DFT results

When reacted PCl3 (split into Cl2P (on Hf and O) and Cl (on Hf)) on bare monoclinic HfO2(-111) (coverage 0.76 per nm²) is calculated with r2SCAN on r2SCAN+rVV10 geometries (remark: other products may be lower), the adsorbate-induced VL shift vs. the surface before adsorption is 0.08 eV.

When the adsorbed product of the step O-Ge(OMe)3* + Sb(SiMe3)3 → O-Ge(OMe)2(Sb(SiMe3)2)* + SiMe3(OMe) (earlier: Ge(OMe)4 binds at O-H and loses OMe as MeOH) on α-cristobalite SiO₂(101) surface with 4.9 single silanol groups per nm² (coverage 0.61 per nm²) is calculated with r2SCAN on r2SCAN+rVV10 geometries (remark: the product may have lower forms), the adsorbate-induced VL shift vs. the surface before adsorption is -0.88 eV.